DFT results

At the ωB97M-V//ωB97X-D3(BJ) level, the gas-phase ion-pair formation e⁻ + CFCl → CF⁺ + Cl⁻ + e⁻ (remark: not checked against measurements) shows a 0 K thermochemical limit for the reaction of 8.98 eV.
At the ωB97M-V//ωB97X-D3(BJ) level, the gas-phase dissociative electron attachment e⁻ + InMe2(PH3) → InMe(PH3) + CH3⁻ (remark: not checked against measurements) shows a 0 K thermochemical limit for the reaction of 1.14 eV.
At the PBE0-D3(BJ)//ωB97X-D3(BJ) level, the gas-phase dissociative ionization e⁻ + Mo(PhEt)(CO)2 → Mo(CO)2 + PhEt⁺ + 2 e⁻ (PhEt: ethylbenzene) (remark: not checked against measurements; a ground state's spin is unsure) shows a 0 K thermochemical limit for the reaction of 11.50 eV.
According to r²SCAN-D4//ωB97X-D3(BJ), dissociative ionization of gas-phase TaHF2 by electron impact to give TaF2⁺ + H + 2e⁻ (remark: not checked against measurements; a ground state's spin is unsure) has a 0 K thermochemical limit for the reaction of 11.16 eV.
At the PBE0-D3(BJ)//ωB97X-D3(BJ) level, the gas-phase dissociative electron attachment e⁻ + GeHMe2Cl → GeHMe2 + Cl⁻ (remark: not checked against measurements) shows a 0 K thermochemical limit for the reaction of 0.82 eV.
According to PBE0-D3(BJ)//ωB97X-D3(BJ), dissociative electron attachment to gas-phase Mo(C2H4)(CO) producing Mo(C2H4)⁻ and CO (remark: not checked against measurements; a ground state's spin is unsure) has a 0 K thermochemical limit for the reaction of 0.95 eV.
According to PBE0-D3(BJ)//ωB97X-D3(BJ), the gas-phase ion-pair formation e⁻ + P(NH2)3 → P(NH2)2⁺ + NH2⁻ + e⁻ (remark: not checked against measurements) has a 0 K thermochemical limit for the reaction of 8.95 eV.
According to B2GP-PLYP-D3(BJ)//ωB97X-D3(BJ), the gas-phase dissociative electron attachment e⁻ + Mo(O)EtCl → Mo(O)Et + Cl⁻ (remark: not checked against measurements; a ground state's spin is unsure) has a 0 K thermochemical limit for the reaction of 1.27 eV.
At the ωB97M-V//ωB97X-D3(BJ) level, the gas-phase dissociative electron attachment e⁻ + GaMe3(CO) → GaMe2(CO) + CH3⁻ (remark: not checked against measurements) shows a 0 K thermochemical limit for the reaction of 3.01 eV.
At the ωB97M-V//ωB97X-D3(BJ) level, the gas-phase dissociative electron attachment e⁻ + IrCp(CO)(PMe3) → Ir(CO)(PMe3) + Cp⁻ (remark: not checked against measurements) shows a 0 K thermochemical limit for the reaction of 2.17 eV.
At the r²SCAN-D4//ωB97X-D3(BJ) level, the gas-phase dissociative electron attachment e⁻ + TaCl5(NHMe2) → TaCl4(NHMe2) + Cl⁻ (remark: not checked against measurements) shows a 0 K thermochemical limit for the reaction of 0.29 eV.
At the B2GP-PLYP-D3(BJ)//ωB97X-D3(BJ) level, the gas-phase dissociative electron attachment e⁻ + Si(SiMe3)F3 → SiF3⁻ + SiMe3 (remark: not checked against measurements) shows a 0 K thermochemical limit for the reaction of 1.39 eV.
According to r²SCAN-D4//ωB97X-D3(BJ), the gas-phase dissociative ionization e⁻ + SiMe2(SMe) → SiMe2⁺ + SMe + 2 e⁻ (remark: not checked against measurements) has a 0 K thermochemical limit for the reaction of 10.41 eV.
According to ωB97M-V//ωB97X-D3(BJ), the gas-phase dissociative ionization e⁻ + GaMeCl → GaCl + CH3⁺ + 2 e⁻ (remark: not checked against measurements) has a 0 K thermochemical limit for the reaction of 10.54 eV.
At the B2GP-PLYP-D3(BJ)//ωB97X-D3(BJ) level, the gas-phase ion-pair formation e⁻ + Si(OMe)3(OPh) → Si(OMe)2(OPh)⁺ + OCH3⁻ + e⁻ (remark: not checked against measurements) shows a 0 K thermochemical limit for the reaction of 9.90 eV.
According to r²SCAN-D4//ωB97X-D3(BJ), the electron-impact fragmentation of MoH2Cl4 gas into a rearranged MoH2Cl3⁺ cation and the atomic anion Cl⁻ (remark: not checked against measurements; the neutral has a lower form) has a 0 K thermochemical limit for the reaction of 6.91 eV.